When Na3TeF [Pm-3m] (+3.6% uniaxial strain along [111]) is calculated with EV93, the mean electronic relative permittivity is 3.858, the long-wavelength refractive index (mean over directions) is 1.964 and the birefringence (extraordinary less ordinary index) is 0.029. We ran PBEsol on YScF6 (yttrium scandium fluoride) [Fm-3m] and found that its formation energy is -4.04 eV per atom. We ran PBEsol on PdCu7 [Fm-3m] and found that its phonon-limited resistivity at 300 K is 2.4 μΩ cm. When YPtSn intermetallic [P63mc] is calculated with HSE06, the density of states within about 0.2 eV of the Fermi level is 0.634 states/eV per atom. When Rh3Al [I4/mmm] (on the lattice of Ag3Al) is calculated with PBEsol, the computed band gap is 0.00 eV. We ran LAK on Na2GeSeTe [P21/m] (remark: doubtful: it includes the strain energy of another functional's geometry) and found that its formation energy is -0.71 eV per atom. When In2GaAuO6 (indium gallium gold oxide) [P-1] (using the ScIn2AuO6 cell parameters) is calculated with r²SCAN (remark: without LO-TO splitting), the highest zone-center phonon is 630 cm⁻¹. When Hf2ZrAlC4 [Pmmm] is calculated with r²SCAN, the formation energy is -0.62 eV per atom. We ran HSE06 on KTlH2F4 [I422] and found that its computed smallest direct gap is 6.576 eV and its hole mass (harmonic mean over directions) is 1.024 m_e. We ran r²SCAN on ScCoRhSi2 [I-4m2] and found that its volume is 14.5 Å³ per atom. When In2Ga3P3O3 [Pmm2] is calculated with PBEsol, the hole mass (harmonic mean over directions) is 0.232 m_e. We ran LDA on spinel MgV2O4 [Fd-3m] (uniaxial [001] strain of +1.6%, laterally clamped) (remark: not the ground state) and found that its computed band gap is 0.00 eV. When Zr2TiC (zirconium titanium carbide) [P-6m2] is calculated with PBEsol, the elastic constant C33 is 193.9 GPa, the elastic constant C44 is 38.71 GPa, the Poisson's ratio (Hill average) is 0.294, the longitudinal speed of sound in a polycrystal is 5.796 km/s, the transverse speed of sound in a polycrystal is 3.133 km/s and the elastic Debye temperature is 407.6 K. When Zn3Al intermetallic [C2/m] is calculated with HSE06, the lowest optical phonon at the zone centre (negative if imaginary) is 76.76 cm⁻¹. When CBrN [Pmmn] (4 GPa) is calculated with DD-RSH-CAM, the computed smallest direct gap is 7.926 eV. When L12 PtCu3 (biaxially strained by -1.2% in the (001) plane) is calculated with HSE06 (remark: without LO-TO splitting), the highest zone-center phonon is 230 cm⁻¹.